DFT results

CaAg2GaAl (space group Imm2) by DFT (r2SCAN) => interband ε2 (0.5 eV) 30, interband ε2 (0.75 eV) 33, interband ε2 (1 eV) 21, interband ε2 (1.25 eV) 15, interband ε2 (1.5 eV) 20, interband ε2 (2 eV) 16
Sr2GaSnAs (space group P21/m, no. 11) by r2SCAN+rVV10 => interband ε2 (3 eV) 9.3, interband ε2 (5 eV) 7.0
lanthanum trialuminide (LaAl3) (space group Cmcm, no. 63) by DFT (r2SCAN) => interband ε2 (0.5 eV) 61, interband ε2 (0.75 eV) 51, interband ε2 (1 eV) 46, interband ε2 (1.25 eV) 39, interband ε2 (1.5 eV) 33, interband ε2 (2 eV) 28
Ba3Au4As4 (space group C2/m) by r2SCAN+rVV10 => interband ε2 (0.5 eV) 18, interband ε2 (0.75 eV) 18, interband ε2 (1 eV) 14, interband ε2 (1.25 eV) 14, interband ε2 (1.5 eV) 17, interband ε2 (2 eV) 16
Sr2RhPt3Sb4 (space group P-4m2, no. 115) by DFT (r2SCAN) => interband ε2 (3 eV) 7.9, interband ε2 (5 eV) 8.1
Pd5SiSb (space group P4/mmm, no. 123) by DFT (r2SCAN) => interband ε2 (0.5 eV) 67, interband ε2 (0.75 eV) 60, interband ε2 (1 eV) 44, interband ε2 (1.25 eV) 30, interband ε2 (1.5 eV) 25, interband ε2 (2 eV) 17
Ta2WMn (space group Pmma, no. 51) by DFT (r2SCAN) => interband ε2 (3 eV) 20, interband ε2 (5 eV) 18
Ba4ZnIn3 (space group P4/mmm, no. 123) by DFT (r2SCAN) => interband ε2 (0.5 eV) 46, interband ε2 (0.75 eV) 33, interband ε2 (1 eV) 22, interband ε2 (1.25 eV) 18, interband ε2 (1.5 eV) 21, interband ε2 (2 eV) 14
VCoRuAl (space group F-43m) by DFT (r2SCAN) => interband ε2 (0.5 eV) 40, interband ε2 (0.75 eV) 22, interband ε2 (1 eV) 15, interband ε2 (1.25 eV) 20, interband ε2 (1.5 eV) 23, interband ε2 (2 eV) 28
ScMg3Rh3 (space group Cmmm, no. 65) by DFT (r2SCAN) => interband ε2 (3 eV) 10, interband ε2 (5 eV) 6.7
MgCrB4 (space group P6/mmm, no. 191) by DFT (r2SCAN) => interband ε2 (3 eV) 12, interband ε2 (5 eV) 7.1
Sc3MgAg2 (space group P4/mmm, no. 123) by DFT (r2SCAN) => interband ε2 (0.5 eV) 47, interband ε2 (0.75 eV) 22, interband ε2 (1 eV) 16, interband ε2 (1.25 eV) 16, interband ε2 (1.5 eV) 14, interband ε2 (2 eV) 10
ScHfPd4 (space group C2/m) by DFT (r2SCAN) => interband ε2 (3 eV) 11, interband ε2 (5 eV) 12
Mg3In (space group Pmmm, no. 47) by DFT (r2SCAN) => interband ε2 (3 eV) 4.4, interband ε2 (5 eV) 0.85
LiLaZn2Ge2 (space group P-3m1, no. 164) by DFT (r2SCAN) => interband ε2 (3 eV) 18, interband ε2 (5 eV) 9.8
BaZr4Te8 (space group R-3m) by r2SCAN+rVV10 => interband ε2 (0.5 eV) 1.4, interband ε2 (0.75 eV) 2.8, interband ε2 (1 eV) 7.4, interband ε2 (1.25 eV) 8.0, interband ε2 (1.5 eV) 11, interband ε2 (2 eV) 4.1
Nb3Au (space group Cmmm, no. 65) by DFT (r2SCAN) => interband ε2 (0.5 eV) 90, interband ε2 (0.75 eV) 70, interband ε2 (1 eV) 54, interband ε2 (1.25 eV) 45, interband ε2 (1.5 eV) 38, interband ε2 (2 eV) 24
SrScSn (space group P4/nmm, no. 129) by DFT (r2SCAN) => interband ε2 (3 eV) 8.8, interband ε2 (5 eV) 5.8
LaRe4GeSi (space group Amm2) by DFT (r2SCAN) => interband ε2 (3 eV) 22, interband ε2 (5 eV) 15
RuSi (space group P21/c) by DFT (r2SCAN) => interband ε2 (0.5 eV) 29, interband ε2 (0.75 eV) 24, interband ε2 (1 eV) 20, interband ε2 (1.25 eV) 18, interband ε2 (1.5 eV) 14, interband ε2 (2 eV) 14
YPd8P2 (space group C2/m, no. 12) by DFT (r2SCAN) => interband ε2 (3 eV) 10, interband ε2 (5 eV) 5.5
Ca3Pt3Al8 (space group C2/m) by DFT (r2SCAN) => interband ε2 (3 eV) 12, interband ε2 (5 eV) 6.2
Au3Sb2 (space group P-3m1, no. 164) by DFT (r2SCAN) => interband ε2 (3 eV) 9.2, interband ε2 (5 eV) 4.1
Pt2Ga (space group Pmma, no. 51) by DFT (r2SCAN) => interband ε2 (0.5 eV) 37, interband ε2 (0.75 eV) 32, interband ε2 (1 eV) 36, interband ε2 (1.25 eV) 41, interband ε2 (1.5 eV) 45, interband ε2 (2 eV) 34